Computed values

r2SCAN gives a S dopant on a Se site (SSe) in tetragonal Hf5Se4 (I4/m) (1 out of 12) a length of lattice vector a of 10.41 angstrom, a lattice parameter c of 3.496 angstrom, an average bond length at the dopant site (6 nearest neighbors) of 2.673 angstrom and a change in average atomic volume of -0.631 %.
HISS gives tetragonal MnNb4Ta3 (P4/mmm) a computed band-gap energy of 0.00 eV.